DFT results

Compound & Case & Functional & Remark & ΔE_seg for the lowest-energy segregation site, bulk TiSi2 substitutional reference (negative = attractive) [eV] \\
\hline
substitutional W on a Ti site at the C54 TiSi2(001)/Si-terminated 3C-SiC(111) coincidence interface & 1 solute atom/0.59 nm², supercell matching 3:7 surface cells, rotation θ = 10.7°, ε(SiC) = 1.6%, 1%, with a < b < c & r²SCAN & not checked against measurements; an idealized interface, with no sites tried inside the SiC & 0.07 \\